Computed values

Calculations on V<sub>9</sub>Nb<sub>2</sub> (#12) with r2SCAN yield a V-site bond length averaged over the 8 nearest neighbours of 2.637 angstrom.